DFT results

formula, method, result
"Al with 0.15% Y, 200 nm grains and Σ5(310) boundaries", DFT (PBE), segregation energy -1.41 eV
Si in MFS-type silica with 3 Ge, PBE-D3, binding of CH3CN 59.9 kJ/mol; density 2.01 g/cm³; largest sphere that passes 4.4 Å